[PET-OMAD-S (machine-learned potential)] Be2Sn2P3Sb (space group C2): wavenumber of the lowest-lying optical phonon at the Brillouin zone centre (negative if imaginary) = 81.45 cm-1
[rev-vdW-DF2] VOBr2 (space group Immm), spins ferromagnetic: net magnetic moment μ = 0.25 μB/atom
[rVV10] C14H12Ag2F6N4S4 (space group P-1): wavenumber of the lowest-lying optical phonon at the Brillouin zone centre (negative if imaginary) = 33.20 cm-1
[SG4] KOsO3 (space group Pm-3m): mean atomic volume = 11.8 Å³ per atom
[optB86b-vdW] AlBSb2 (space group R3m) (remark: doubtful: it includes the strain energy of another functional's geometry): E_f = 0.31 eV per atom
[r2SCAN] Hg4Ag3 (space group I4/mmm): theoretical density = 13.03 g/cc, mean distance to the closest neighbouring atom = 2.993 Å, length of lattice vector a = 3.167 Å, length of lattice vector c = 28.60 Å, mean radius of the first coordination shell around the mercury site = 3.126 Å
[r2SCAN] ScTiNb2Si2 (space group Ima2): mean atomic volume = 17.4 Å³ per atom
[HSE06] UMn2 (space group Cmcm): calculated Eg = 0.00 eV [measured: UMn2 (MgCu2 type, Fd-3m): band gap 0 eV (metallic, no gap)]
[MACE-MPA-0 (machine-learned potential)] Ca3SiO5 (space group I4/mcm): elastic stiffness constant C44 = 65.30 GPa, νH = 0.248, isotropic aggregate VP = 7.201 km/s, polycrystalline transverse sound velocity = 4.167 km/s, elastic-constant Debye temperature TD = 590.8 K
[HSE06+D3] AlCl2Br (space group C2/m): length of lattice vector a = 11.92 Å, unit-cell parameter b = 7.381 Å, length of lattice vector c = 7.320 Å, theoretical density = 2.249 g/cc, mean distance to the closest neighbouring atom = 2.162 Å, lattice parameter β (conventional cell) = 125.4 deg
[LDA] MgCu2TiTe4 (space group I-4): E_f = -0.24 eV per atom
[revTPSS] PtNO2F6 (space group Cmmm), under 8 GPa pressure: calculated Eg = 0.00 eV
[r2SCAN] UBi2O6 (space group P-3m1), (0001) plane strained biaxially by +1.5%: calculated lowest direct band-gap energy E_dir = 2.043 eV
[PBEsol] tetrataenite (NiFe), +1.12% shear, axes [100] and [001]: mean density of states in a window of roughly ±0.2 eV centred on EF = 0.645 states/eV per atom, mean Fermi velocity ⟨vF⟩ = 4.531 10⁵ m/s, spin polarisation of the electronic states near the Fermi level = -31.05 %, largest atomic spin magnetic moment = 2.533 Bohr magnetons, elastic strain energy = 0.618 meV/atom, τ = 1.642 GPa [measured: unstrained Fe0.5Ni0.5 (alloy, Fm-3m): ordered moment 2.6 μB (for Fe, neutron diffraction and magnetometry)]
[PBEsol] Co9AgCu2 (space group P-1), (001) plane strained biaxially by -1.5%: length of lattice vector a = 4.275 Å, unit-cell parameter b = 6.541 Å, length of lattice vector c = 9.838 Å, theoretical density = 9.663 g/cc, mean distance to the closest neighbouring atom = 2.418 Å, minimum distance from Ag to its nearest neighbors = 2.516 Å
[PBEsol] MnCu5As (space group P4/mmm): net magnetic moment μ = 0.57 μB/atom
[PBEsol] Mn2B3 (space group Cmcm), moments aligned ferromagnetically: mean density of states in a window of roughly ±0.2 eV centred on EF = 0.473 states/eV per atom, spin polarisation of the electronic states near the Fermi level = 3.27 %, GH = 185.7 GPa, E_VRH = 457.7 GPa, largest atomic spin magnetic moment = 1.588 Bohr magnetons, νH = 0.232
[PBEsol+DMFT] Ba2RuZnO6 (space group Fm-3m) (remark: not the ground state): largest persistent d-electron local moment in the paramagnet = 1.357 Bohr magnetons, instantaneous d-shell moment (maximum over sites) = 2.066 Bohr magnetons, effective mass enhancement = 2.040
[r2SCAN] TaWS5 (space group C2/c), under 4.5 GPa pressure: distance from S to its farthest first-shell neighbor = 2.958 Å, change in cell volume = -4.552 %
[PBEsol] USSe (space group Pnma), +1% uniaxial strain parallel to [100]: length of lattice vector a = 7.244 Å, unit-cell parameter b = 3.984 Å, length of lattice vector c = 8.516 Å, theoretical density = 9.434 g/cc, mean distance to the closest neighbouring atom = 2.782 Å, minimum distance from Se to its nearest neighbors = 2.981 Å
[PBEsol] Sn3Ge12Si (space group R3m): E_f = 0.05 eV per atom
[PET-OMat-S (machine-learned potential)] RhNiAl (space group P3m1): mean atomic volume = 13.4 Å³ per atom
[r2SCAN] FeNi3 (space group I4/mmm): mean density of states in a window of roughly ±0.2 eV centred on EF = 0.860 states/eV per atom, mean Fermi velocity ⟨vF⟩ = 2.829 10⁵ m/s, spin polarisation of the electronic states near the Fermi level = -67.59 %, GH = 98.51 GPa, E_VRH = 255.5 GPa, elastic stiffness constant C11 = 286.0 GPa
[Stillinger-Weber (force field)] Cd3ZnS2Te2 (space group R3m): mean atomic volume = 27.8 Å³ per atom